r2SCAN run on YCo2In (space group P63/mmc) finished: volume = 18.0 Å³ per atom
LDA run on RuCo2NiAl2 (space group P3m1) (remark: doubtful) finished: elastic constant C44 = 84.40 GPa, magnetocrystalline anisotropy (positive for an easy axis) = 0.045 meV/atom, magnetocrystalline anisotropy per volume (positive for an easy axis) = 0.640 MJ/m³, orbital moment of the most magnetic element = 0.009 μB, Poisson's ratio (Hill average) = 0.310, longitudinal speed of sound in a polycrystal = 6.650 km/s